Calculations on Fe substituting for Cu in Hf4RhCu (P4/mmm) (1 in 4) with hybrid DFT (HSE06) yield an energy of substitution of 1.33 eV.
Calculations on Pt on the Zr site in tetragonal ZrO2 (1 in 16) with DFT (PBEsol) yield an energy of substitution of 10.03 eV.
Calculations on Pb on the As site in beta-As2Te3 (No. 166) (1 in 14) with HSE06+D3(BJ) (remark: doubtful: it includes the strain energy of another functional's geometry) yield an energy of substitution of -0.30 eV.
Calculations on As on the P site in Al5 P1 Sb4 (No. 8) (1 in 5) with DFT (r2SCAN) yield an energy of substitution of 0.06 eV.